Simulation summary

r2SCAN predicts that BaO4Ru in No. 14 has a bulk elastic modulus of 49 GPa.
r2SCAN gives Ca2Ga2SrZn2 in No. 166 a bulk elastic modulus of 34 GPa.
r2SCAN gives CoGaHo in No. 62 a bulk elastic modulus of 83 GPa.
r2SCAN gives B6Ti3V2 in No. 65 a bulk elastic modulus of 251 GPa.